When an O vacancy with added SH near the interface of amorphous Al2O3 on amorphous InGaZnO4 (0.2 Å into the amorphous InGaZnO4 from interface 1) is calculated with HISS (remark: one site in one model; a lower structure may be missing; the passivant doesn't stay bonded at the defect; an unsure charge correction; not checked against measurements), the passivation reaction energy (negative if exothermic) exchanging atoms with orthorhombic S8 and H2 molecules (Fermi level at mid-gap of amorphous InGaZnO4) is -2.48 eV and the reaction energy of passivation by H₂S with release of 1/2 H₂, Fermi level at midgap of amorphous InGaZnO₄ (negative = exothermic) is -1.99 eV.
When a Si dangling bond (backed by two Si and one O) with added SH near the interface of La-doped HfO2/SiO2 on Si(001) (depth 0.4 Å in the Si, lower (001) face against SiO₂, interface 4) is calculated with HSE06 (remark: one site in one model; the site was built around H, so may be tight; a lower structure may be missing; its depth differs with its charge; not checked against measurements), the passivation reaction energy (negative if exothermic) exchanging atoms with orthorhombic S8 and H2 molecules (Fermi level at mid-gap of Si) is -2.11 eV and the ΔE_rxn for passivation (H₂S in, 1/2 H₂ out, E_F at Si midgap, neg. = exothermic) is -1.68 eV.
When a Si dangling bond (backed by two Si and one O) with added SH near the interface of HfO2 on Si(001) (0.6 Å into the Si from interface 2, the lower (001) face of Si against HfO2) is calculated with HISS (remark: one site in one model; the site was built around H, so may be tight; a lower structure may be missing; the passivant also bonds to other atoms; not checked against measurements), the passivation reaction energy (negative if exothermic) exchanging atoms with orthorhombic S8 and H2 molecules (Fermi level at mid-gap of Si) is -2.08 eV and the ΔE_rxn for passivation (H₂S in, 1/2 H₂ out, E_F at Si midgap, neg. = exothermic) is -1.58 eV.
When a Si dangling bond (backed by three O) with added SH near the interface of SiO2 on Si0.5Ge0.5(001) strained to Si (3.2 Å from interface 2 on the amorphous SiO₂ side) is calculated with HSE06 (remark: one site in one model; the site was built around H, so may be tight; a lower structure may be missing; its depth differs with its charge; not checked against measurements), the passivation reaction energy (negative if exothermic) exchanging atoms with orthorhombic S8 and H2 molecules (Fermi level at mid-gap of Si0.5Ge0.5) is -2.65 eV and the energy of passivation by H₂S with release of 1/2 H₂ (exothermic if negative), Fermi level at mid-gap of Si₀.₅Ge₀.₅ is -2.22 eV.